First-principles data

L12 CrPt₃ in No. 221, +0.75% isotropic strain within the (110) plane / PET-OMat-S (machine-learned potential) / E_strained − E_unstrained 1.876 meV per atom / average in-plane stress (σ_xx + σ_yy)/2 (tensile > 0) 2.670 GPa
GaAlNP in P3m1, -2.25% uniaxial strain along [11-20], other dimensions held / optB88-vdW / E_strained − E_unstrained 4.627 meV per atom / longitudinal stress in uniaxial tension (+) or compression (−) -4.290 GPa
TiTa₂Nb₃ in No. 123, +3% strain along [110], no Poisson relaxation / CHGNet 0.3.0 (machine-learned potential) / E_strained − E_unstrained 8.793 meV per atom / longitudinal stress in uniaxial tension (+) or compression (−) 4.972 GPa
AgBiOTe in No. 129, strained +1.5% in shear between [001] and [110] / GGA-PBEsol / E_strained − E_unstrained 0.504 meV per atom / stress in shear 0.528 GPa / near-Fermi-level density of states (DOS, window half-width ≈ 0.2 eV) 0.059 states/eV per atom
MgZn₂SSe₂ in No. 119, +3% isotropic strain within the (100) plane / BEEF-vdW / E_strained − E_unstrained 13.16 meV per atom / average in-plane stress (σ_xx + σ_yy)/2 (tensile > 0) 2.947 GPa
Li₃H₃I₂ClBr₃ in No. 8, +1% isotropic strain within the (001) plane / r²SCAN / E_strained − E_unstrained 0.448 meV per atom / average in-plane stress (σ_xx + σ_yy)/2 (tensile > 0) 0.274 GPa
ordered Sr₀.₂₅Ca₀.₇₅S in No. 123, uniaxial [110] strain of -1.5% / r²SCAN / E_strained − E_unstrained 2.236 meV per atom / longitudinal stress in uniaxial tension (+) or compression (−) -2.029 GPa
Hf2CrMn3 in R-3m, +0.75% uniaxial strain along [1-100] / MACE-MPA-0 (machine-learned potential) / E_strained − E_unstrained 0.463 meV per atom / longitudinal stress in uniaxial tension (+) or compression (−) 1.381 GPa
Sc₂ZrIn in No. 123, -2% isotropic strain within the (001) plane / HSE (remark: doubtful) / E_strained − E_unstrained 3.980 meV per atom
Al4P2AsSb in Amm2, +0.75% biaxial strain in the (001) plane / r²SCAN / E_strained − E_unstrained 0.956 meV per atom / average in-plane stress (σ_xx + σ_yy)/2 (tensile > 0) 0.878 GPa
delafossite CuAlO₂ in No. 166, uniaxial [11-20] strain of +0.8% / PET-OMat-S (machine-learned potential) / E_strained − E_unstrained 0.495 meV per atom / longitudinal stress in uniaxial tension (+) or compression (−) 1.944 GPa
hexagonal-diamond Ge in P63/mmc, +1% uniaxial strain along [1-100] / LDA / E_strained − E_unstrained 0.917 meV per atom / longitudinal stress in uniaxial tension (+) or compression (−) 1.260 GPa
Mg₂Pd₃Sb in No. 164, under biaxial strain of +2.4% in the (0001) plane, other dimensions fixed / GGA-PBEsol (remark: doubtful) / E_strained − E_unstrained 15.04 meV per atom
2H-WSe₂, strained +2.4% in shear between [11-20] and [1-100] / PET-OMAD-S+D3(BJ) (machine-learned potential) / E_strained − E_unstrained 2.692 meV per atom / stress in shear 1.909 GPa
Sn2Ge5Si in P3m1, +1.5% uniaxial strain along [0001] / GFN1-xTB (tight binding) / E_strained − E_unstrained 1.762 meV per atom / longitudinal stress in uniaxial tension (+) or compression (−) 1.382 GPa
ordered Sc₀.₂₅Al₀.₇₅N in No. 38, -2.4% strain along [010], no Poisson relaxation / GGA-PBEsol / E_strained − E_unstrained 6.995 meV per atom / longitudinal stress in uniaxial tension (+) or compression (−) -8.165 GPa
Al₃PAsSb in No. 21, uniaxial [010] strain of -1% / GGA-PBEsol / E_strained − E_unstrained 0.494 meV per atom / longitudinal stress in uniaxial tension (+) or compression (−) -0.631 GPa
rock-salt NaF, +1.5% isotropic strain within the (111) plane / LDA / E_strained − E_unstrained 1.465 meV per atom / average in-plane stress (σ_xx + σ_yy)/2 (tensile > 0) 1.509 GPa
Ir₃Au in No. 166, +2% isotropic strain within the (0001) plane / SevenNet-0 (machine-learned potential) / E_strained − E_unstrained 11.40 meV per atom / average in-plane stress (σ_xx + σ_yy)/2 (tensile > 0) 5.966 GPa
Tl₂PdCl₃Br in No. 38, uniaxial [001] strain of +0.8% / GGA-PBEsol / E_strained − E_unstrained 0.107 meV per atom / longitudinal stress in uniaxial tension (+) or compression (−) 0.142 GPa
MgTe in F-43m, -1.2% uniaxial strain along [110] / vdW-DF / E_strained − E_unstrained 0.545 meV per atom / longitudinal stress in uniaxial tension (+) or compression (−) -0.449 GPa
cubic BAs, +2% strain along [001], no Poisson relaxation / GFN1-xTB (tight binding) / E_strained − E_unstrained 4.657 meV per atom / longitudinal stress in uniaxial tension (+) or compression (−) 5.620 GPa
Ga₃B₄P₇ in No. 119, -3% isotropic strain within the (100) plane / GGA-PBEsol / E_strained − E_unstrained 25.01 meV per atom / average in-plane stress (σ_xx + σ_yy)/2 (tensile > 0) -9.182 GPa
thortveitite-type In₂Si₂O₇, uniaxial [010] strain of -1.6% / PET-OMAD-S (machine-learned potential) / E_strained − E_unstrained 1.188 meV per atom / longitudinal stress in uniaxial tension (+) or compression (−) -1.986 GPa
MgCN₂ in No. 166, uniaxial [11-20] strain of -2.4% / GGA-PBEsol / E_strained − E_unstrained 2.646 meV per atom / longitudinal stress in uniaxial tension (+) or compression (−) -3.155 GPa
ordered In₀.₇₅Ga₀.₂₅Se in No. 160, uniaxial [11-20] strain of +1.6% / r²SCAN+D3(BJ) / E_strained − E_unstrained 1.421 meV per atom / longitudinal stress in uniaxial tension (+) or compression (−) 1.000 GPa
LaAg2GeSi in I4mm, +2.4% biaxial strain in the (001) plane, other dimensions held / SevenNet-0 (machine-learned potential) / E_strained − E_unstrained 11.87 meV per atom / average in-plane stress (σ_xx + σ_yy)/2 (tensile > 0) 3.645 GPa
Cu2ZnSnS4 in I-4, +3% uniaxial strain along [001], other dimensions held / r²SCAN+SOC / E_strained − E_unstrained 5.613 meV per atom / longitudinal stress in uniaxial tension (+) or compression (−) 2.981 GPa
Be2SnGeAs4 in I-4, +1% biaxial strain in the (001) plane / mBEEF / E_strained − E_unstrained 1.823 meV per atom / average in-plane stress (σ_xx + σ_yy)/2 (tensile > 0) 1.419 GPa
SrCaO2 in R-3m, -1.5% biaxial strain in the (11-20) plane / r²SCAN / E_strained − E_unstrained 5.125 meV per atom / average in-plane stress (σ_xx + σ_yy)/2 (tensile > 0) -3.369 GPa
MgAg₂SiSe₄ in No. 121, uniaxial [001] strain of +3% / r²SCAN / E_strained − E_unstrained 2.347 meV per atom / longitudinal stress in uniaxial tension (+) or compression (−) 1.035 GPa
CuBiW₂O₈ in No. 1, -1% isotropic strain within the (001) plane / GGA-PBEsol / E_strained − E_unstrained 1.540 meV per atom / average in-plane stress (σ_xx + σ_yy)/2 (tensile > 0) -1.864 GPa